First-principles data

1. GeTiCSn (Pmm2): MACE-MPA-0 (machine-learned potential) (remark: doubtful: it relaxed to a cell whose proportions differ from the given one's by over 8%) V/N 19.6 A^3/atom